Compound, Case, Method, Remark, Result
otherwise H-covered Si(001)-2×1, "band of the Si-H stretch of SiH bonded to Cl and two Si (one mode per cell) at the reacting site before the step Cl* + H* → HCl(g) (with one atom from each of two neighbouring top atoms that aren't dimerised (SiH-Cl and GeH-H); each site atom also has an outer H), 2.4 nm² cell", r2SCAN+rVV10, -, harmonic frequency 2164 1/cm; fundamental frequency in the Morse oscillator model 2082 1/cm; harmonic wavenumber after deuteration (H → D) 1555 1/cm
α-cristobalite SiO2(101) with 4.9 single silanols per nm², "band of the bend of OH bonded to Si (the higher in wavenumber of 2 such; one mode per cell) at the reacting site after the step Hf-O-H* + SiCl4 → Hf-O-SiCl3* + HCl (earlier: HfCl4 binds at O-H and loses Cl as HCl, then H2O replaces the grafted group's Cl with OH, releasing HCl (three times)), 1.6 nm² cell", PBEsol, such values missed their lab check in r2SCAN+rVV10; the product may have lower forms, harmonic frequency 1066 1/cm